| crystal | case | method | remark | result |
|---|---|---|---|---|
| otherwise H-saturated Si(110) surface | band of the rock of GeH3 bonded to Ge (2 modes per cell) at the reacting site after the step GeH4(g) → GeH3* + H* (at two bonded surface atoms (bare Ge and bare Ge)), supercell cross-section 1.3 nm² | r2SCAN+rVV10 | the product may have lower forms | harmonic freq. (intensity-weighted avg.) 472 cm⁻¹; harmonic frequency with H replaced by D 345 cm⁻¹ |
| aqueous cleavage of the Si-Si bond of SiF3-SiH2PH2 (a cluster model of phosphorus-doped silicon) by HF | associative attack at 1 molar etchant, with 3 more water molecules included explicitly | ωB97M-V/C-PCM//B3LYP-D4 | this method missed its lab check | ΔG‡(25 °C, largest rise from reactants or any earlier minimum) 124.9 kJ mol⁻¹; log10 of the Eyring rate constant per bond (s⁻¹) at 25 °C and 1 M etchant -9.1 |
| AlSb (F-43m) with Zn replacing 3.12% of the Al atoms (5.4×10²⁰ cm⁻³) | regular array of uncharged dopant atoms, r2SCAN+rVV10-optimized cell of the undoped host, spin-orbit effects omitted | TASK on r2SCAN geometries | not checked against measurements | VBM position above EF 0.172 eV; Fermi level position below the conduction band minimum 2.210 eV |
| reaction Mo(acac)3(g) + 15/16 Si2H6(g) → Mo(s) + 15/8 SiH3OC(CH3)(CHC(CH3)(O))(g) + 9/16 CH2CCHCCH(g) + 9/16 CH3CHO(g) + 27/16 HCHO(g) | acac: acetylacetonate | rev-vdW-DF2 | this method missed its lab check, putting depositions too far uphill | electronic energy change of the reaction, ΔE 4.64 eV; Gibbs free energy of reaction at 200 °C and 1 bar partial pressure of each gas 2.05 eV; Gibbs free energy of reaction at 300 °C and 1 bar partial pressure of each gas 1.57 eV; Gibbs free energy of reaction at 400 °C and 1 bar partial pressure of each gas 1.09 eV |